Calculated properties

gas-phase ion-pair formation e⁻ + SnMe3(NC4H8) → SnMe2(NC4H8)⁺ + CH3⁻ + e⁻, ligand: pyrrolidino by r2SCAN-D4//ωB97X-D3(BJ) (remark: not checked against measurements) → thermochemical threshold energy at 0 K 8.60 eV
gaseous SiH3(hmds)⁺, doublet, cation of: (bis(trimethylsilyl)amino)silane by ωB97X-D3(BJ) → Hirshfeld charge on the central Si atom 0.43 e, Hirshfeld charge on each lone H on the central Si -0.03 e, Hirshfeld charge on the bis(trimethylsilyl)amido ligand 0.68 e, Hirshfeld spin population on the central Si atom 0.04, Hirshfeld spin population on each lone H on the central Si 0.03, Hirshfeld spin population on the bis(trimethylsilyl)amido ligand 0.90